At the DD-RSH-CAM level, S on C's site in C (Fd-3m) shows a minimum S–C interatomic distance in charge state -1 of 1.70 angstrom and an off-centre displacement of the S atom at charge -1 of 0.29 angstrom.